Calculations on CaNi<sub>2</sub>F<sub>6</sub> (#162) with a search for hops corrected in HSE06 (with a learned potential, which alone relaxed some or all structures) yield a migration barrier for F by vacancies in all three directions, by HSE06 of 0.975 eV.
Calculations on Sr<sub>2</sub>CuF<sub>6</sub> (#64) (ion: F, by: vacancy, directions: 3) with a search for hops corrected in HSE06 (with a learned potential, which alone relaxed some or all structures) (remark: here with no correction for the supercell's size) yield a migration barrier for F by vacancies in all three directions, by HSE06 of 0.686 eV.
With a search for hops corrected in HSE06 (with a learned potential, which alone relaxed some or all structures), we obtain for MgTiF6 (R-3) a migration barrier for F by vacancies in all three directions, by HSE06 of 1.092 eV.